r2SCAN predicts that an O atom (bonded to 1 In, 1 Ga and 2 Zn; 2.80 Å from the defect) at interstitial H (charge -1; as a hydroxyl; nearest metals Ga at 2.3 Å, Ga at 2.4 Å, Ga at 2.7 Å, Zn at 2.7 Å and Zn at 2.7 Å) in glassy InGaZnO4 (remark: not checked against measurements; a learned potential made the glass; the structure isn't a minimum in HSE06; it may ionize in a larger cell; metals trap two of the electrons, and in HSE06 such forms are almost never as stable as charge +1; includes a lasting rearrangement of the glass; without the cell's charged background, about 0.2 eV higher per unit of positive charge; with the core hole its sign may differ) has an O 1s binding energy shift without final-state effects, relative to the O average in the defect-free film of 0.50 eV and an O 1s binding energy shift in the initial-state approximation, relative to the same atom without the defect of 0.36 eV. r2SCAN gives an O atom (bonded to 1 In and 2 Ga; 3.58 Å from the defect) at interstitial H (charge +1; as a hydroxyl; nearest metals Ga at 2.4 Å, Ga at 2.5 Å, Ga at 2.8 Å, Ga at 2.8 Å and In at 3.2 Å) in amorphous In-Ga-Zn oxide (In:Ga:Zn = 2:3:1) (remark: not checked against measurements; a learned potential made the glass; without the cell's charged background, about 0.2 eV higher per unit of positive charge; with the core hole its sign may differ) an O 1s binding energy shift without final-state effects, relative to the O average in the defect-free film of -0.11 eV and an O 1s binding energy shift in the initial-state approximation, relative to the same atom without the defect of 0.14 eV. r2SCAN predicts that an O atom (bonded to 2 In and 1 Zn; 2.85 Å from the defect) at an O vacancy holding two H (charge +2; as one H on metal and a hydroxyl; the missing O was bonded to 2 Ga and 1 Zn; nearest metals Ga at 1.9 Å, Ga at 2.0 Å, Zn at 2.9 Å, Ga at 3.3 Å and Ga at 3.3 Å) in amorphous In-Ga-Zn oxide (In:Ga:Zn = 1:3:2) (remark: not checked against measurements; a learned potential made the glass; without the cell's charged background, about 0.2 eV higher per unit of positive charge; with the core hole its sign may differ) has an O 1s binding energy shift without final-state effects, relative to the O average in the defect-free film of 0.23 eV and an O 1s binding energy shift in the initial-state approximation, relative to the same atom without the defect of 0.53 eV. r2SCAN predicts that an O atom (bonded to 1 In, 1 Ga and 2 Zn; 3.83 Å from the defect) at interstitial H (charge -1; as H on metal; nearest metals Zn at 1.7 Å, Zn at 1.9 Å, In at 2.2 Å, Zn at 2.7 Å and Ga at 3.5 Å) in amorphous indium gallium zinc oxide with an atomic ratio of In:Ga:Zn = 1:1:2 (remark: not checked against measurements; a learned potential made the glass; usually not the lowest form at this charge; without the cell's charged background, about 0.2 eV higher per unit of positive charge; with the core hole its sign may differ) has an O 1s binding energy shift without final-state effects, relative to the O average in the defect-free film of -0.19 eV and an O 1s binding energy shift in the initial-state approximation, relative to the same atom without the defect of -0.09 eV. r2SCAN predicts that an O atom (bonded to 3 In; 3.96 Å from the defect) at an O vacancy holding one H (charge -1; as H on metal; the missing O was bonded to 2 In and 2 Ga; nearest metals Ga at 1.8 Å, Ga at 2.2 Å, In at 2.3 Å, In at 2.3 Å and Ga at 3.4 Å) in amorphous indium gallium zinc oxide with an atomic ratio of In:Ga:Zn = 4:1:1 (remark: not checked against measurements; a learned potential made the glass; the structure isn't a minimum in HSE06; it may ionize in a larger cell; metals trap two of the electrons, and in HSE06 such forms are almost never as stable as charge +1; without the cell's charged background, about 0.2 eV higher per unit of positive charge; with the core hole its sign may differ) has an O 1s binding energy shift without final-state effects, relative to the O average in the defect-free film of -0.44 eV and an O 1s binding energy shift in the initial-state approximation, relative to the same atom without the defect of -0.04 eV. r2SCAN gives an O atom (bonded to 3 In and 1 Zn; 3.07 Å from the defect) at an O vacancy holding one H (charge +1; as H on metal; the missing O was bonded to 3 In and 1 Zn; nearest metals Zn at 1.9 Å, In at 2.2 Å, In at 2.6 Å, In at 2.7 Å and Zn at 2.7 Å) in amorphous In-Zn oxide (In:Zn = 1:1) (remark: not checked against measurements; a learned potential made the glass; without the cell's charged background, about 0.2 eV higher per unit of positive charge; with the core hole its sign may differ) an O 1s binding energy shift without final-state effects, relative to the O average in the defect-free film of 0.20 eV and an O 1s binding energy shift in the initial-state approximation, relative to the same atom without the defect of 0.07 eV. r2SCAN gives an O atom (bonded to 2 In, 1 Ga and 1 Zn; 3.03 Å from the defect) at an O vacancy holding one H (charge +1; as H on metal; the missing O was bonded to 1 In, 2 Ga and 1 Zn; nearest metals Ga at 1.8 Å, Zn at 1.9 Å, In at 2.6 Å, Ga at 2.9 Å and Ga at 3.3 Å) in amorphous In-Ga-Zn oxide (In:Ga:Zn = 1:3:6) (remark: not checked against measurements; a learned potential made the glass; includes a lasting rearrangement of the glass; without the cell's charged background, about 0.2 eV higher per unit of positive charge; with the core hole its sign may differ) an O 1s binding energy shift without final-state effects, relative to the O average in the defect-free film of 0.35 eV and an O 1s binding energy shift in the initial-state approximation, relative to the same atom without the defect of -0.32 eV. r2SCAN gives an O atom (of a hydroxyl; neighbours In at 2.04 Å (which has 5 O), In at 2.16 Å (6 O); H at 0.984 Å; 0.98 Å from the defect) at interstitial H (charge -1; as a hydroxyl; nearest metals In at 2.6 Å, In at 2.7 Å, In at 2.9 Å, In at 2.9 Å and Ga at 3.2 Å) in amorphous indium gallium zinc oxide with an atomic ratio of In:Ga:Zn = 3:2:1 (remark: not checked against measurements; a learned potential made the glass; it may ionize in a larger cell; metals trap two of the electrons, and in HSE06 such forms are almost never as stable as charge +1; without the cell's charged background, about 0.2 eV higher per unit of positive charge; with the core hole its sign may differ) an O 1s binding energy shift without final-state effects, relative to the O average in the defect-free film of 0.58 eV and an O 1s binding energy shift in the initial-state approximation, relative to the same atom without the defect of 0.73 eV. r2SCAN predicts that an O atom (neighbours Ga at 1.80 Å (which has 4 O), Zn at 1.88 Å (4 O), Ga at 2.02 Å (5 O)) in amorphous GaZnO_x (Ga/Zn = 2/1) (melt-quench model no. 1, without defects) (remark: not checked against measurements; a learned potential made the glass) has an O 1s binding energy shift without final-state effects, relative to the O average in the defect-free film of -0.05 eV. r2SCAN predicts that an O atom (bonded to 2 Ga and 2 Zn; to 2 Ga and 1 Zn without the defect; 3.70 Å from the defect) at an O vacancy holding one H (charge -1; as H on metal; the missing O was bonded to 2 Ga and 1 Zn; nearest metals Ga at 1.2 Å, Ga at 1.8 Å, Zn at 2.5 Å, Ga at 3.3 Å and Ga at 3.3 Å) in amorphous GaZnO_x (Ga/Zn = 5/1) (remark: not checked against measurements; a learned potential made the glass; metals trap two of the electrons, and in HSE06 such forms are almost never as stable as charge +1; without the cell's charged background, about 0.2 eV higher per unit of positive charge; with the core hole its sign may differ) has an O 1s binding energy shift without final-state effects, relative to the O average in the defect-free film of 0.29 eV and an O 1s binding energy shift in the initial-state approximation, relative to the same atom without the defect of 0.42 eV. r2SCAN predicts that an O atom (bonded to 3 Ga; 3.75 Å from the defect) at an O vacancy (charge +2; the missing O was bonded to 2 Ga; nearest metals Ga at 2.4 Å, Ga at 2.7 Å, Ga at 3.0 Å, Ga at 3.3 Å and Ga at 3.5 Å) in glassy Ga2O3 (remark: not checked against measurements; a learned potential made the glass; without the cell's charged background, about 0.2 eV higher per unit of positive charge; with the core hole its sign may differ) has an O 1s binding energy shift without final-state effects, relative to the O average in the defect-free film of 0.41 eV and an O 1s binding energy shift in the initial-state approximation, relative to the same atom without the defect of 0.55 eV. r2SCAN gives an O atom (bonded to 2 In and 2 Ga; 3.99 Å from the defect) at interstitial H (charge +1; as a hydroxyl; nearest metals Ga at 2.5 Å, In at 2.6 Å, In at 2.6 Å, In at 2.9 Å and In at 2.9 Å) in amorphous InGaO_x (In/Ga = 1/2) (remark: not checked against measurements; a learned potential made the glass; includes a lasting rearrangement of the glass; without the cell's charged background, about 0.2 eV higher per unit of positive charge; with the core hole its sign may differ) an O 1s binding energy shift without final-state effects, relative to the O average in the defect-free film of 0.73 eV and an O 1s binding energy shift in the initial-state approximation, relative to the same atom without the defect of 0.08 eV. r2SCAN gives an O atom (bonded to 1 In and 3 Zn; 3.36 Å from the defect) at an O vacancy (charge 0; the missing O was bonded to 1 In and 3 Zn; nearest metals Zn at 1.8 Å, Zn at 1.8 Å, Zn at 1.8 Å, In at 2.2 Å and Zn at 3.1 Å) in amorphous InZnO_x (In/Zn = 1/3) (remark: not checked against measurements; a learned potential made the glass; includes a lasting rearrangement of the glass; with the core hole its sign may differ) an O 1s binding energy shift without final-state effects, relative to the O average in the defect-free film of -0.25 eV and an O 1s binding energy shift in the initial-state approximation, relative to the same atom without the defect of -0.07 eV. r2SCAN gives an O atom (bonded to 2 In and 1 Ga; 3.45 Å from the defect) at an O vacancy (charge +2; the missing O was bonded to 3 In; nearest metals In at 2.3 Å, In at 2.5 Å, In at 2.7 Å, Ga at 3.3 Å and Ga at 3.9 Å) in amorphous In-Ga-Zn oxide (In:Ga:Zn = 1:2:1) (remark: not checked against measurements; a learned potential made the glass; without the cell's charged background, about 0.2 eV higher per unit of positive charge; with the core hole its sign may differ) an O 1s binding energy shift without final-state effects, relative to the O average in the defect-free film of 0.08 eV and an O 1s binding energy shift in the initial-state approximation, relative to the same atom without the defect of 0.21 eV. r2SCAN predicts that an O atom (bonded to 2 In and 1 Ga; 3.86 Å from the defect) at interstitial H (charge -1; as a hydroxyl; nearest metals In at 2.6 Å, In at 2.6 Å, In at 2.8 Å, Zn at 3.1 Å and In at 3.2 Å) in amorphous indium gallium zinc oxide with an atomic ratio of In:Ga:Zn = 2:2:1 (remark: not checked against measurements; a learned potential made the glass; metals trap two of the electrons, and in HSE06 such forms are almost never as stable as charge +1; includes a lasting rearrangement of the glass; without the cell's charged background, about 0.2 eV higher per unit of positive charge; with the core hole its sign may differ) has an O 1s binding energy shift without final-state effects, relative to the O average in the defect-free film of 0.19 eV and an O 1s binding energy shift in the initial-state approximation, relative to the same atom without the defect of -0.32 eV. r2SCAN gives an O atom (bonded to 1 In, 1 Ga and 2 Zn; 3.39 Å from the defect) at an O vacancy holding two H (charge +2; as one H on metal and a hydroxyl; the missing O was bonded to 2 In, 1 Ga and 1 Zn; nearest metals Zn at 1.9 Å, In at 2.2 Å, Ga at 2.4 Å, In at 2.6 Å and Zn at 3.2 Å) in amorphous indium gallium zinc oxide with an atomic ratio of In:Ga:Zn = 2:1:2 (remark: not checked against measurements; a learned potential made the glass; without the cell's charged background, about 0.2 eV higher per unit of positive charge; with the core hole its sign may differ) an O 1s binding energy shift without final-state effects, relative to the O average in the defect-free film of 0.23 eV and an O 1s binding energy shift in the initial-state approximation, relative to the same atom without the defect of 0.17 eV. r2SCAN predicts that an O atom (bonded to 1 Ga and 3 Zn; 3.46 Å from the defect) at an O vacancy holding one H (charge -1; as H on metal; the missing O was bonded to 4 Zn; nearest metals Zn at 1.5 Å, Zn at 1.7 Å, In at 2.1 Å, Zn at 2.7 Å and Zn at 3.3 Å) in amorphous indium gallium zinc oxide with an atomic ratio of In:Ga:Zn = 1:1:4 (remark: not checked against measurements; a learned potential made the glass; it may ionize in a larger cell; metals trap two of the electrons, and in HSE06 such forms are almost never as stable as charge +1; without the cell's charged background, about 0.2 eV higher per unit of positive charge; with the core hole its sign may differ) has an O 1s binding energy shift without final-state effects, relative to the O average in the defect-free film of 0.56 eV and an O 1s binding energy shift in the initial-state approximation, relative to the same atom without the defect of -0.16 eV. r2SCAN gives an O atom (bonded to 2 In and 1 Zn; 2.81 Å from the defect) at an O vacancy (charge +2; the missing O was bonded to 2 In and 1 Zn; nearest metals In at 2.2 Å, Zn at 2.4 Å, In at 2.4 Å, In at 3.1 Å and Zn at 3.2 Å) in amorphous indium gallium zinc oxide with an atomic ratio of In:Ga:Zn = 2:1:1 (remark: not checked against measurements; a learned potential made the glass; without the cell's charged background, about 0.2 eV higher per unit of positive charge; with the core hole its sign may differ) an O 1s binding energy shift without final-state effects, relative to the O average in the defect-free film of -0.19 eV and an O 1s binding energy shift in the initial-state approximation, relative to the same atom without the defect of 0.01 eV. r2SCAN gives an O atom (bonded to 4 In and 1 Zn; 3.47 Å from the defect) at an O vacancy holding one H (charge -1; as H on metal; the missing O was bonded to 3 In; nearest metals In at 1.9 Å, In at 2.0 Å, In at 2.4 Å, In at 2.7 Å and Zn at 4.0 Å) in amorphous In-Zn oxide (In:Zn = 5:1) (remark: not checked against measurements; a learned potential made the glass; the structure isn't a minimum in HSE06; it may ionize in a larger cell; metals trap two of the electrons, and in HSE06 such forms are almost never as stable as charge +1; without the cell's charged background, about 0.2 eV higher per unit of positive charge; with the core hole its sign may differ) an O 1s binding energy shift without final-state effects, relative to the O average in the defect-free film of -0.34 eV and an O 1s binding energy shift in the initial-state approximation, relative to the same atom without the defect of 0.02 eV. r2SCAN predicts that an O atom (bonded to 1 Ga and 3 Zn; to 3 Zn without the defect; 2.78 Å from the defect) at interstitial H (charge -1; as H on metal; nearest metals Zn at 1.7 Å, In at 2.0 Å, In at 2.6 Å, Zn at 3.0 Å and Ga at 3.1 Å) in amorphous indium gallium zinc oxide with an atomic ratio of In:Ga:Zn = 5:1:6 (remark: not checked against measurements; a learned potential made the glass; usually not the lowest form at this charge; without the cell's charged background, about 0.2 eV higher per unit of positive charge; with the core hole its sign may differ) has an O 1s binding energy shift without final-state effects, relative to the O average in the defect-free film of -0.29 eV and an O 1s binding energy shift in the initial-state approximation, relative to the same atom without the defect of 0.43 eV. r2SCAN predicts that an O atom (bonded to 1 In and 2 Zn; to 2 In and 2 Zn without the defect; 2.57 Å from the defect) at an O vacancy (charge 0; the missing O was bonded to 3 In and 1 Zn; nearest metals Zn at 1.5 Å, In at 2.0 Å, In at 2.4 Å, In at 2.7 Å and In at 3.4 Å) in amorphous indium gallium zinc oxide with an atomic ratio of In:Ga:Zn = 3:1:2 (remark: not checked against measurements; a learned potential made the glass; includes a lasting rearrangement of the glass; with the core hole its sign may differ) has an O 1s binding energy shift without final-state effects, relative to the O average in the defect-free film of -0.10 eV and an O 1s binding energy shift in the initial-state approximation, relative to the same atom without the defect of -0.19 eV. r2SCAN predicts that an O atom (bonded to 4 In; 2.82 Å from the defect) at an O vacancy (charge 0; the missing O was bonded to 4 In; nearest metals In at 1.6 Å, In at 2.1 Å, In at 2.1 Å and In at 2.7 Å) in glassy In2O3 (remark: not checked against measurements; a learned potential made the glass; it may ionize in a larger cell; with the core hole its sign may differ) has an O 1s binding energy shift without final-state effects, relative to the O average in the defect-free film of 0.20 eV and an O 1s binding energy shift in the initial-state approximation, relative to the same atom without the defect of 0.00 eV. r2SCAN gives an O atom (bonded to 3 In and 1 Ga; 3.91 Å from the defect) at interstitial H (charge -1; as a hydroxyl; nearest metals In at 2.4 Å, In at 2.6 Å, In at 2.7 Å, In at 2.8 Å and Ga at 3.1 Å) in amorphous InGaO_x (In/Ga = 2/1) (remark: not checked against measurements; a learned potential made the glass; metals trap two of the electrons, and in HSE06 such forms are almost never as stable as charge +1; without the cell's charged background, about 0.2 eV higher per unit of positive charge; with the core hole its sign may differ) an O 1s binding energy shift without final-state effects, relative to the O average in the defect-free film of 0.85 eV and an O 1s binding energy shift in the initial-state approximation, relative to the same atom without the defect of 0.18 eV. r2SCAN predicts that an O atom (bonded to 2 In and 1 Ga; 3.51 Å from the defect) at interstitial H (charge +1; as a hydroxyl; nearest metals Zn at 2.3 Å, In at 2.4 Å, Ga at 2.5 Å, Zn at 2.7 Å and In at 3.0 Å) in amorphous indium gallium zinc oxide with an atomic ratio of In:Ga:Zn = 4:2:3 (remark: not checked against measurements; a learned potential made the glass; includes a lasting rearrangement of the glass; without the cell's charged background, about 0.2 eV higher per unit of positive charge; with the core hole its sign may differ) has an O 1s binding energy shift without final-state effects, relative to the O average in the defect-free film of -0.32 eV and an O 1s binding energy shift in the initial-state approximation, relative to the same atom without the defect of -0.04 eV.